Calculated properties

O_i near the a-HfO2/a-In2O3 interface, 1.7 Å into the amorphous HfO2 from interface 2, bonded to 2 In + 1 O at charge +2, bonded to 2 Hf + 1 In at charge -2
functional: HISS
remark: one site in one model; a metastable level in HSE06; includes a wider rearrangement of the stack; the defect moves or rebonds away from this site; not converged with the cell's size; the same calculation in HSE06 missed its lab check
defect level (-1/-2) above EV of a-In2O3: 1.54 eV